DFT results

Within DFT-r2SCAN, thortveitite-type magnesium pyrophosphate is found to have a G of 70 GPa and a tensile modulus of 179 GPa.
magnesium zirconate (R3̄, rhombohedral) was studied in DFT-r2SCAN, where its G equals 77 GPa and its tensile modulus equals 198 GPa.